Calculated properties

triclinic VMoS₃Se [P1, #1], substitutional Ta on the Mo site (Ta_Mo) (next to 4 S and 2 Se), 1 out of 4
functional: rVV10
DOS within ~0.4 eV of EF: 0.619 states/eV per atom
spin polarisation near the Fermi level: -1.72 %
net magnetic moment of the simulation cell (spin only): 1.13 Bohr magnetons
maximum local spin moment: 0.372 Bohr magnetons

VTe4, Mn substituting for V in a sheet, 1 in 4
functional: HISS
remark: doubtful: this k-mesh is coarse for a metal
work function Φ: 5.49 eV

hexagonal PtV₃Zr₂(101̄0) [P6₃/mmc, #194], 13.2 Å thin film
functional: WC
DOS within ~0.2 eV of EF: 1.227 states/eV per atom

delafossite silver aluminate(101̄0) [R3̄m, #166], 4.2 Å thin film
functional: DFT-PBEsol
γ_surf: 2.34 J/m²

trigonal Al₃Co₂RhHf₃ [P31m, #157], neutral Hf monovacancy (V_Hf), supercell size: 27 atoms, reference: pure elements
functional: DFT (r2SCAN)
formation enthalpy: 3.72 eV

monoclinic Al₄NiSc [P2₁/m, #11]
functional: BEEF-vdW
theoretical VBM–CBM gap: 0.00 eV

quadruple perovskite Cu₃Fe₄YO₁₂ [Im3̄, #204], neutral Fe monovacancy (V_Fe), 40-atom supercell
functional: DFT (r2SCAN)
DOS within ~0.4 eV of EF: 0.242 states/eV per atom
spin polarisation near the Fermi level: -17.94 %
net magnetic moment of the simulation cell (spin only): 21.34 Bohr magnetons
maximum local spin moment: 3.732 Bohr magnetons

HfSiO4 [I41/amd]
functional: DD-r²SCANH
theoretical largest Eg near the Fermi energy: 8.610 eV
theoretical energy of the lowest unoccupied state relative to the highest occupied state: 8.610 eV
observed: HfSiO4 (amorphous): band gap 6.0 eV